With DFT (PBEsol), we obtain for a neutral P vacancy (next to 3 Ru and 6 Y) in YRuP in P-62m (27-atom cell) a density of states within about 0.4 eV of the Fermi level of 0.492 states/eV per atom.
Calculations on a Ta dopant on a vanadium site (site 2 of 3) in V₅S₈ in C2/m, no. 12 (1 of 10 replaced) with hybrid DFT (HSE06) yield a density of states within about 0.4 eV of the Fermi level of 0.032 states/eV per atom, a spin polarisation near the Fermi level of 93.54 % and a largest spin moment on one atom of 2.091 μB.
With optB88-vdW, we obtain for Co substituting for Ni in Ru3NiAl4 in Pmmm (25% Co) a density of states within about 0.4 eV of the Fermi level of 0.625 states/eV per atom.
Calculations on a Pb dopant on a Ga site in YScCu₂Ga₂ in P3̄m1, no. 164 (1 of 12 replaced) with hybrid DFT (HSE06) yield a density of states within about 0.4 eV of the Fermi level of 0.373 states/eV per atom.